Fe7Ti2 (space group Fmmm) by v2-sregTM (remark: doubtful) -> magnetization M 1.34 μB/atom